Simulation summary

Crystal; Symmetry; Theory; Mean distance from Nb to its 12 nearest neighbours [Å]
ZrNb₇Ni; Imm2; r2SCAN; 2.972
W₃NbMo₂Pt₂; I2₁2₁2₁; PBEsol; 2.808
Hf5NbPd4Al6; Amm2; r2SCAN; 2.931
ordered Ta₀.₇₅Nb₀.₂₅Ni₃; Immm; r2SCAN; 2.574
Ta₂NbMo₃Co₁₅Pt₃; P1; PBEsol; 2.599
ordered Ta₀.₇₅Nb₀.₂₅Ir₂; P1; r2SCAN; 2.809